formula	symmetry	system	functional	remark	result
Al1 In1 O6 W1	P312	+1% biaxial strain in the (10-10) plane	HSE06	-	calculated band-gap energy 3.65 eV
VWCN	P3m1	+1.6% uniaxial strain along [11-20], other dimensions held	r2SCAN	doubtful: the differences between the cells may be largely numerical noise or rounding	Drude plasma energy ħω_p averaged over directions 1.929 eV; direction-averaged ρλ 41.66 10⁻¹⁶ Ω m²
CaGaAsO	P63mc	-	HSE06	-	E_form -1.72 eV per atom
In2 O8 Sn1 Te1	Cmmm	at 4 GPa	HSE06	-	volume 12.1 A^3/atom